## Sc8C2N3 (C2/m)
PBEsol with the coupling to phonons results
Sommerfeld coefficient γ: 11.23 mJ/(mol K²)

## Ti2Ge3 (Cmce)
r2SCAN results
net magnetic moment: 0.00 μB/atom

## full-Heusler TiFe2Si(311) slab, ISPIN = 1
r2SCAN+rVV10 results
surface energy: 4.01 J/m2

## RuMoNb6(104) slab (I4/mmm)
r2SCAN+rVV10 results
work function: 3.83 eV

## Lu2Te3 (Fddd)
G0W0 with spin-orbit coupling results
theoretical band gap: 1.21 eV

## W2O5 (P2/m)
r2SCAN+U results
volume: 13.4 Å³/atom

## CaFe2O4-type Al2MgO4
r2SCAN results
electronic permittivity: 3.09
lowest optical vibration: 121 cm⁻¹
highest vibration at Γ, with the longitudinal shift: 904 cm⁻¹
polar coupling factor 1/ε∞ − 1/ε0: 0.255
experiment: Al2MgO4 (Fd-3m): electronic permittivity = 3 (from n squared)

## BeZn2MgO4 (I-42m)
Boltzmann equation in r2SCAN results
share of the lattice thermal conductivity that is tunnelling between modes at 300 K by the Boltzmann equation in r2SCAN: 1.00 %
ratio of the best direction's lattice thermal conductivity to the worst's at 300 K by the Boltzmann equation in r2SCAN: 1.15
lattice thermal conductivity in its worst direction at 300 K by the Boltzmann equation in r2SCAN: 26.18 W/(m K)
mean width of the phonons, as a share of their frequency, at 300 K by the Boltzmann equation in r2SCAN: 0.70 %
mean lattice thermal conductivity in r2SCAN at 300 K: 28.8 W/(m K)

## Heusler InZrAu2 (Fm-3m)
r2SCAN results
density: 12.84 g/cm³
cohesive energy: 4.26 eV/atom
states at Fermi level: 0.31 per eV per atom

## Mg2NaF5 (Cmcm)
r2SCAN results
volume: 11.9 Å³/atom

## ZrAgRbS3 (P21/m)
r2SCAN+rVV10 results
net magnetic moment: 0.00 μB/atom

## SnAg2CaS4 (I-42m)
HSE06 results
theoretical least direct gap: 2.10 eV

## ordered Cd0.5Zn0.5Te0.5Se0.5 (R3m)
r2SCAN results
density: 5.56 g/cm³
energy above competing phases: 33 meV/atom
cohesive energy: 2.51 eV/atom

## TaSc3N4 (Cmmm)
r2SCAN results
volume: 11.0 Å³/atom

## Bi3Ca7O2(001) slab (I4/mmm)
r2SCAN+rVV10 results
work function: 2.21 eV

## Nb2AcCsO7 (P4/mmm), temperature: 300
HSE06 results
lattice thermal conductivity along c at 300 K by the Boltzmann equation in HSE06: 0.83 W/(m K)